{"formula": "In2GeSe4(100) surface", "sg": "C2/m, #12", "case": "top layer half a plane of Ge, then Se", "xc": "r²SCAN+rVV10", "scalar surface stress ½ Tr f (positive if tensile) [N/m]": 0.2}
{"formula": "MgIr2O6", "sg": "P42/mnm", "case": "(100) surface, ending in 3 O over MgIr2", "xc": "r2SCAN", "scalar surface stress ½ Tr f (positive if tensile) [N/m]": 1.3}